Computed values

compound; space group; system; method; remark; surface formation energy [J/m^2]
barium strontium zirconium selenide (BaSr3Zr4Se12); Pm; (10-1)-oriented surface; DFT (r2SCAN); -; 0.37
CuIn2AsS2(001) slab; I-4m2; -; DFT (r2SCAN); -; 0.27
thallium hafnium telluride (Tl2HfTe3); P21/m; (100)-oriented surface; DFT (r2SCAN); -; 0.13
thorium indium carbide (Th3In2C); P4132; (211)-oriented surface; DFT (r2SCAN); -; 1.07
Cu2CdSiSe4; Pmn21; (230) surface; r2SCAN+rVV10; perhaps lowered by a distortion; 0.44
Cu2BeSiS4(102) slab; I-42m; -; DFT (r2SCAN); -; 0.59
Cu2In2TeS3(30-1) slab; C2; -; DFT (r2SCAN); -; 0.46
cesium tin selenide (Cs2SnSe3); C2/m; (010)-oriented surface; r2SCAN+rVV10; -; 0.20
intermetallic HoPt4(011) slab; Imma; -; DFT (r2SCAN); -; 1.82
Pt2Si; I4/mmm; (213) surface; DFT (r2SCAN); -; 1.52
NaPH2(110) slab; C2/c; -; r2SCAN+rVV10; -; 0.22
Li3Zn3Ti6O16; P21; (100) surface; DFT (r2SCAN); -; 1.05
LiMgPdSn-type TiFeCoAl(311) slab; -; spin-unpolarized; r2SCAN+rVV10; may be polar; 3.69
Ba4BiAsO(103) slab; I4mm; -; r2SCAN+rVV10; may be polar; 0.73
sodium tin bromide (Na6SnBr8); Fm-3m; (311)-oriented surface; DFT (r2SCAN); -; 0.26
titanium tin oxide (Ti3SnO); Pm-3m; (211)-oriented surface; DFT (r2SCAN); -; 1.39
HoPtSb; F-43m; (100) surface; r2SCAN+rVV10; may be polar; 1.56
LiInSiO4 olivine(010) slab; -; -; DFT (r2SCAN); -; 1.09
strontium tin oxide (Sr6SnO8); Fm-3m; (111)-oriented surface; DFT (r2SCAN); -; 1.26
hafnium gallium carbide (Hf4GaC2); P63/mmc; (10-11)-oriented surface; DFT (r2SCAN); -; 2.15
antiperovskite Sc3AlN(100) slab; -; -; DFT (r2SCAN); -; 1.52
cotunnite-type BaCl2(001) slab; -; -; DFT (r2SCAN); -; 0.31
BaLaMgRuO6; R3; (01-12) surface; DFT (r2SCAN); may be polar; 1.28
intermetallic Zr6Mn7(20-3) slab; C2/m; -; r2SCAN+rVV10; -; 2.18
CaYAlSiO6; Pc; (21-1) surface; DFT (r2SCAN); -; 1.53
PbGa2O4; Ama2; (011) surface; DFT (r2SCAN); may be polar; 1.11
ZnSnSbAs; Cc; (010) surface; r2SCAN+rVV10; -; 0.70
intermetallic HoNiIn5(113) slab; P4/mmm; spin-unpolarized; r2SCAN+rVV10; -; 1.00
MgCrO4; Cmcm; (112) surface, no spin; DFT (r2SCAN); -; 0.56
spinel HgCr2O4(100) slab; -; -; r2SCAN+U; -; 1.29
intermetallic HoAu3Al7(21-31) slab; R-3c; -; r2SCAN+rVV10; -; 1.54
terbium rhodium silicide (Tb2Rh6Si); Fm-3m; (331)-oriented surface; DFT (r2SCAN); -; 2.06